First-principles data

Cd₃PbCl₈ (R3̄m, No. 166); r2SCAN+rVV10; electron effective mass m* 0.47 m_0